HSE gives an As atom occupying a Se lattice site (AsSe) (site 2 of 2) in ordered CdS0.5Se0.5 in P-1 (1 in 9) a theoretical widest gap near the Fermi level of 0.274 eV and a theoretical gap between filled and empty levels of 0.000 eV.
SevenNet-l3i5 (machine-learned potential) gives In3AlGaP5 in Pm a volume of 24.1 Å³/atom.